Calculated properties

1. tetragonal IrPdGe (P4/nmm), -1% biaxial strain in the (100) plane: r²SCAN unit-cell parameter c 6.185 Å, calculated density 13.12 g cm⁻³, avg. NN distance r_NN 2.400 Å, shortest Ir–neighbor distance in the first coordination shell 2.455 Å, maximum first-shell Ir–neighbour separation r_max 3.041 Å, strain perpendicular to the (100) plane 1.177 %
2. rhombohedral Sr₃Sb₂O₈ (R-3m), +1% biaxial strain in the (0001) plane: PBEsol (remark: doubtful) hole eff. mass (directional harmonic avg.) 2.906 mₑ
3. cubic TaIrCo₄ (F-43m), -0.75% biaxial strain in the (001) plane: PBEsol electronic DOS in a window of about ±0.2 eV centered on the Fermi energy 1.658 states/eV per atom, spin polarization near the Fermi level -55.68 %, max. atomic spin moment m_s 1.222 μB, magneto-crystalline anisotropy energy per atom (positive values indicate an easy axis) -0.026 meV/atom, K_MCA (> 0 for an easy axis) -0.348 MJ/m³, element-resolved orbital moment for the most magnetic element 0.051 μB
4. NbRh2Co (P4/mmm): HSE06 lowest zone-centre optic mode frequency (negative when imaginary) 154.6 cm-1